At the GGA-PBEsol level, PbCo<sub>2</sub>Mn (space group #225) (remark: without LO-TO splitting) shows a highest phonon wavenumber at q = 0 (without LO–TO splitting) of 225 cm⁻¹.